Within SCAN0, Ba₂HfOS₃ [No. 71] (-1% biaxial strain in the (001) plane) is found to have a calculated E_gap of 3.5 eV.
Within DFT (r2SCAN), CdPb2ZnO4 [Imm2] (at 5 GPa) is found to have a hole effective mass (harmonic mean over directions) of 0.909 m_e.